Calculated properties

| compound | case | method | remark | energy of the crystal that it was cut from relative to the bulk α (corundum, R-3c) phase [meV per cation] |
|---|---|---|---|---|
| freestanding Al$_2$O$_3$ thin film with (010) surfaces and 3 cation layers derived from the bulk θ structure (C2/m) | orientation given in the axes of a 11.8 × 2.9 × 5.6 Å cell, both faces clean | HSE06 on r2SCAN+rVV10 geometries | not checked against measurements | 44.9 |